{"formula": "SiH adlayer on the Si-terminated ZrSi2(021) surface (c < a < b)", "case": "surface cell area 0.92 nm²", "xc": "rev-vdW-DF2", "work function (1.1 per nm²) [eV]": 4.78, "mean Bader charge per adsorbate (1.1 per nm²) [e]": -0.32, "work function (6.6 per nm²) [eV]": 4.39, "mean Bader charge per adsorbate (6.6 per nm²) [e]": -0.16, "work function (8.7 per nm²) [eV]": 4.41, "mean Bader charge per adsorbate (8.7 per nm²) [e]": -0.13}